Computed values

Task: estimate the r²SCANh result for Co3Li2NbO8 (R-3m, #166) (uniaxial strain ∥ [1-100]: -3%).
Answer: theoretical lowest direct bandgap 2.820 eV

Task: estimate the PBE result for HfO8Si2Zr (I-4m2, #119).
Answer: formation energy from the elements -3.12 eV per atom

Task: estimate the PBEsol result for ordered TiSi0.5Ge0.5 (C2/m, #12) (biaxially strained by -3.6% in the (001) plane).
Answer: unit-cell edge length a 8.084 Å, lattice constant b 3.497 Å, unit-cell edge length c 4.502 Å, calculated density 5.614 g cm⁻³, mean NN distance 2.551 Å and shortest center-to-vertex distance in the Si coordination polyhedron 2.541 Å

Q: What does PBEsol give for O10Sb2TaV (Amm2, #38)?
A: The unit-cell edge length a is 6.936 Å, the lattice constant b is 6.894 Å, the unit-cell edge length c is 9.314 Å, the calculated density is 4.739 g cm⁻³ and the mean NN distance is 1.840 Å.